Calculated properties

Calculations on a Zn atom (bonded to 4 O; 3.61 Å from the defect) at an O vacancy (charge +2; the missing O was bonded to 1 In and 2 Ga; nearest metals Ga at 1.6 Å, Ga at 2.1 Å, In at 2.3 Å, In at 3.3 Å and Zn at 3.6 Å) in amorphous InGaZnO4 quenched at 270 K/ps with r2SCAN (remark: not checked against measurements; a learned potential made the glass; includes a lasting rearrangement of the glass; without the cell's charged background, about 0.2 eV higher per unit of positive charge; with the core hole its sign may differ) yield an initial-state ΔBE(Zn 1s) vs. the Zn mean in the defect-free film of 0.15 eV and an initial-state zinc 1s core-electron binding energy minus that of the same atom without the defect of 0.53 eV.